Simulation summary

crystal; system; functional; remark; net Bader charge of the adsorbate [e]; work function shift upon adsorption [eV]; ω_max of the adsorbate (harmonic) [1/cm]
Rh(EtCp)(cod) adsorbed on Rh(111) precovered with 5.7 CO per nm²; 1.57 nm² cell, cod: 1,5-cyclooctadiene; rev-vdW-DF2; -; 0.54; -2.01; 3132
C2H5(ad) on Ru(0001) precovered with the same species at an areal density of 4.9 nm⁻²; supercell area of 1.02 nm²; rev-vdW-DF2; the layer has a lower arrangement that the search missed; -0.29; -0.04; 2991